Computed values

Q: What does HSE06 on r2SCAN geometries give for an O atom (bonded to 1 In, 1 Ga and 1 Zn at 1.89 to 2.14 Å) in a-InGaZnO$_4$ at a low density of 5.53 g/cm³ (defect-free, quenched sample 7) (remark: such values missed their lab check; a learned potential made the glass)?
A: The quadrupole coupling C_Q of ¹⁷O is 4.68 MHz.